DFT results

A nearest-neighbor Ca_Hf–Nb_Hf pair in baddeleyite-type hafnia (charge -2, spin 1/2, about C1 symmetry, nucleus: Hf with 7 O at 2.04 to 2.24 Å, 3.59 Å from the atom with the most spin) was studied in HSE06 (remark: hardly checked against measurements for such a metal; the isotropic part lacks core polarization), where its principal component of A(¹⁷⁷Hf) with the smallest absolute value equals 4.79 MHz, its ¹⁷⁷Hf principal hyperfine coupling constant (middle by magnitude) equals 5.16 MHz and its largest-magnitude principal value of the ¹⁷⁷Hf hyperfine tensor equals 5.72 MHz.

Within HSE06, Hf on Al's site next to Si on Al's site in wurtzite AlN (space group P63mc) (charge -1, spin 1/2, about Cs symmetry, nucleus: Hf with 5 N at 2.00 to 2.93 Å and 1 Si at 2.58 Å, part of the defect and with the most spin) (remark: hardly checked against measurements for such a metal; the orbital term is left out, and may be large; the isotropic part lacks core polarization) is found to have a principal component of A(¹⁷⁷Hf) with the smallest absolute value of -3.84 MHz, a ¹⁷⁷Hf principal hyperfine coupling constant (middle by magnitude) of -9.04 MHz and a largest-magnitude principal value of the ¹⁷⁷Hf hyperfine tensor of -32.5 MHz.

A nearest-neighbor W_Hf–H_i pair in ordered Hf0.5Zr0.5O2 (space group Pc) (polar orthorhombic phase, Hf and Zr in alternate (001) planes, charge +1, spin 1, about C1 symmetry, nucleus: Hf with 7 O at 2.04 to 2.24 Å, 3.42 Å from the atom with the most spin) was studied in HSE06 (remark: hardly checked against measurements for such a metal; the isotropic part lacks core polarization), where its principal component of A(¹⁷⁷Hf) with the smallest absolute value equals 8.49 MHz, its ¹⁷⁷Hf principal hyperfine coupling constant (middle by magnitude) equals 8.98 MHz and its largest-magnitude principal value of the ¹⁷⁷Hf hyperfine tensor equals 9.98 MHz.

A nearest-neighbor Al_Si–Y_Hf pair in zircon-type hafnium silicate (charge -1, spin 1/2, about Cs symmetry, nucleus: Hf with 8 O at 2.02 to 2.30 Å, 4.47 Å from the atom with the most spin) was studied in HSE06 (remark: the isotropic part lacks core polarization), where its principal component of A(¹⁷⁷Hf) with the smallest absolute value equals -1.39 MHz, its ¹⁷⁷Hf principal hyperfine coupling constant (middle by magnitude) equals -1.46 MHz and its largest-magnitude principal value of the ¹⁷⁷Hf hyperfine tensor equals -1.57 MHz.